We ran PET-MAD-S 1.6 (machine-learned potential) on As substituting for P (site 2 of 2) in Al2PSb (Ima2) (1 in 8) and found that its substitution energy is 0.08 eV.
When W substituting for Ti in Hf3TiAl2C2 (P3m1) (1 in 4) is calculated with r²SCAN (remark: doubtful), the substitution energy is 0.95 eV.
We ran PBEsol on Ga at the Si position in FeSi-type RuSi (P2₁3) (1/16 substitution) and found that its substitution energy is 0.87 eV.
When N at the O position (site 3 of 4) in LuScSi₂O₇ (C2) (1/21 substitution) is calculated with SevenNet-0 (machine-learned potential), the substitution energy is 5.09 eV.
We ran revPBE+D3(BJ) on Te substituting for I in a sheet of MgBrI (1 in 12) and found that its substitution energy is 2.77 eV.
We ran LDA on Cl at the Se position in VSe₂ (P-3m1) (+1.5% biaxial strain in the (0001) plane, 1/16 doping) (remark: doubtful: it includes the strain energy of another functional's geometry) and found that its substitution energy is -1.15 eV.
When P substituting for C (next to 4 Si) in WSiC2 (P3m1) (1 in 16) is calculated with LAK (remark: doubtful: it includes the strain energy of another functional's geometry), the substitution energy is 0.70 eV.
We ran PBEsol on W at the Ta position in Ta₂O₅ (Cmmm) (1/8 substitution) (remark: doubtful: it includes the strain energy of another functional's geometry) and found that its substitution energy is 3.16 eV.
We ran PBE on Te at the P position in Sc₂PBr₃ (P4/mmm) (1/4 substitution) and found that its substitution energy is -1.13 eV.
We ran r²SCAN on P at the N position in rock salt HfN (1/16 substitution) and found that its substitution energy is 3.73 eV.
We ran r²SCAN on O at the N position in In₃NAs₂ (P3m1) (1/4 substitution) and found that its substitution energy is -3.15 eV.
We ran r²SCAN on Cd substituting for Li (site 4 of 6) in Li11Mg (P-6m2) (1 in 44) (remark: doubtful: it includes the strain energy of another functional's geometry) and found that its substitution energy is -0.63 eV.